HSE12s predicts that Ti₃Au (space group P4/mmm) (biaxial ε∥ = -1%, (001) plane) has a DOS within ~0.2 eV of EF of 0.609 states/eV per atom, a mean magnitude of the group velocity on the Fermi surface of 2.778 10⁵ m/s, a strain energy of 2.402 meV/atom and a mean in-plane normal stress in the tension-positive convention of -2.247 GPa.